Compound; Space group; observed; Theory; Modulus of rigidity [GPa]; Young's modulus E [GPa]; Poisson's ratio (μ); ρ_calc [g/cm³]; B [GPa]; Universal anisotropy index (5G_V/GR + KV/KR − 6)
Cu4 Zn1 Zr1; F-43m; -; DFT-r2SCAN; 65.2; 171; 0.31; 8.39; 148; 0.33
F5 K2 V1; Immm; -; r2SCAN+U; 17.7; 46.6; 0.31; 2.82; 37.5; 3.1
Sc2 Zn5 Zr1; I4/mmm; -; DFT-r2SCAN; 38.7; 102; 0.32; 6.17; 93.0; 1.8
Au1 In1 Nb6; Pm-3; -; DFT-r2SCAN; 47.6; 131; 0.38; 9.93; 178; 1.4
Au1 Ca1 La1 Si3; Fmmm; -; DFT-r2SCAN; 55.6; 137; 0.24; 5.83; 83.3; 0.31
Ba2YInS5; Cmc21; -; r2SCAN+rVV10; 25.7; 64.7; 0.26; 4.45; 42.9; 0.64
Ba2 Ge2 Sn1; Cmmm; -; DFT-r2SCAN; 25.8; 63.2; 0.23; 5.66; 38.3; 0.23
O8 V3 Zn2; C2/m; -; r2SCAN+U; 46.3; 127; 0.37; 4.94; 156; 4.1
Ga1 Pt2 Zn1; P4/mmm; -; DFT-r2SCAN; 67.1; 181; 0.35; 15.1; 200; 0.60
C1 Co1 Cu1 Y2; P4/mmm; -; DFT-r2SCAN; 58.7; 149; 0.27; 5.91; 105; 1.5
Hf2Au2In; P42/mnm; -; DFT-r2SCAN; 63.1; 165; 0.31; 14.5; 145; 0.12
As2 Bi3 Te1 Y6; C2/m; -; r2SCAN+rVV10; 44.2; 109; 0.24; 7.00; 68.8; 0.86
Bi2 Ca1 O4; C2/c; -; DFT-r2SCAN; 21.1; 51.7; 0.23; 7.01; 29.9; 0.91
CrV3S8; P-6m2; -; r2SCAN+rVV10; 30.0; 74.7; 0.25; 3.70; 33.5; 5.9
C1 N2 Ti3; Immm; -; DFT-r2SCAN; 207; 501; 0.21; 5.25; 286; 0.01
Ir1 Rh4 V1; Cmmm; -; DFT-r2SCAN; 168; 422; 0.26; 13.3; 289; 0.37
Cu2 Li1 P2 Yb1; P-3m1; -; DFT-r2SCAN; 58.4; 145; 0.24; 6.92; 89.0; 1.1
Al2 Cu3 Hf2 Pd1; P3m1; -; DFT-r2SCAN; 77.3; 198; 0.28; 9.49; 150; 0.05
K1 O5 Te1 V1; P21/c; -; DFT-r2SCAN; 21.6; 53.3; 0.24; 4.01; 29.6; 1.3
beta-Ca3Al2N4; -; Ca3Al2N4 (monoclinic, second polymorph): density 3.166 g/cm³ (single crystal, calculated from X-ray cell); DFT-r2SCAN; 75.8; 188; 0.24; 3.21; 120; 0.48
Mo2 W1; Fmmm; -; DFT-r2SCAN; 139; 359; 0.29; 13.2; 288; 0.14
Ba1 Bi2 Zr1; R-3m; -; r2SCAN+rVV10; 26.4; 67.3; 0.27; 7.91; 49.5; 2.6
Co1 Mg1 O3; P-1; -; r2SCAN+U; 100; 254; 0.27; 4.65; 183; 0.06
Ca2 Ni1 O6 Te1; P21/c; -; r2SCAN+U; 73.5; 190; 0.29; 5.18; 151; 0.11
Ca2 H6 Ru1; Fm-3m; density 3.32 g/cm³ (fluorite-type metal lattice); DFT-r2SCAN; 44.9; 108; 0.20; 3.35; 61.1; 0.09
Ni1 O11 P4; P-1; -; r2SCAN+U; 38.9; 88.4; 0.14; 3.04; 39.6; 0.29
YMg2Au4Zn; R-3m; -; DFT-r2SCAN; 25.2; 69.4; 0.37; 10.9; 91.0; 2.2
B4 Cr1 Er1; Pbam; -; DFT-r2SCAN; 218; 486; 0.12; 7.54; 209; 0.06
Al9 Mn2; P21/c; -; DFT-r2SCAN; 45.7; 114; 0.25; 3.46; 74.4; 0.53
Al1 O3 Ti1; P1; -; r2SCAN+U; 111; 286; 0.29; 4.23; 226; 0.36
La3 Ni8 Sr1; R3m; -; DFT-r2SCAN; 27.5; 75.8; 0.38; 8.27; 103; 0.05
Ba2 Mn3 O8; C2/m; -; r2SCAN+U; 43.5; 116; 0.34; 5.33; 120; 1.9